DFT results

Compound & Space group & Functional & Shear modulus μ [GPa] & Young's modulus [GPa] \\
\hline
Mn2GaN & P63/mmc & DFT (r2SCAN) & 58 & 141 \\